Calculated properties

Task: estimate the r2SCAN meta-GGA result for the (11-20) surface of Ba2RhNi (R3m) (8.5 Å film).
Answer: work function 2.3 eV